Calculated properties

At the r2SCAN+rVV10 level, the band of the scissor of OH2 bonded to La (one mode per cell) at the reacting site after the step La-O-H* + Hf(NMe2)4 → La-O-Hf(NMe2)3* + HNMe2 (earlier: LaCp3 binds at O-H and loses Cp as CpH, then H2O replaces the grafted group's Cp with OH, releasing CpH (twice)) on α-cristobalite SiO2(101) with 4.9 single silanols per nm² (1.6 nm² cell) (remark: such values missed their lab check in r2SCAN+rVV10; other bonds also changed, which the equation doesn't show; the product may have lower forms) shows an ω_harm of 1609 1/cm and an ω_harm (D in place of H) of 1174 1/cm.